DFT results

Task: estimate the DFT (r2SCAN) result for a V_Si–H complex near the a-SiO₂/a-InGaZnO₄ interface (in the amorphous SiO₂, 1.8 Å away from interface 1) (remark: one site in one model; a metastable level in HSE06; includes a wider rearrangement of the stack; the same calculation in HSE06 missed its lab check).
Answer: thermodynamic transition level ε(+1/0) relative to the valence band maximum of amorphous InGaZnO₄ 1.19 eV and thermodynamic transition level ε(0/-1) relative to the valence band maximum of amorphous InGaZnO₄ 0.96 eV

Task: estimate the DFT (r2SCAN) result for Al-site Zn near the a-Al₂O₃/a-InGaZnO₄ interface (0.0 Å deep in the a-InGaZnO₄ layer measured from interface 1, bonded to 5 O) (remark: one site in one model; the glass itself may hold the carrier; involves a charge at which the stack's own anions bond to each other; the same calculation in HSE06 missed its lab check).
Answer: thermodynamic transition level ε(+1/-1) relative to the valence band maximum of amorphous InGaZnO₄ 0.57 eV